Simulation summary

With PBEsol ΔSCF on r2SCAN+rVV10 geometries, we obtain for a surface O atom (bonded to 2 Al, and to C of the adsorbate; 0.3 Å above the adsorbate-free surface's top heavy atom) beside intact adsorbed hexafluoroacetylacetone (enol) on pristine α-Al2O3(0001) (at a coverage of 0.73/nm²) (remark: its lab check passed, but had no case like this; at best metastable, as a reacted form is lower; a bond of the surface opens) a core-level O 1s binding energy (from the vacuum level of the adsorbate-free surface, calibrated to one measured line) of 537.46 eV and a core-level O 1s binding-energy shift (relative to the substrate's own line) of 2.00 eV.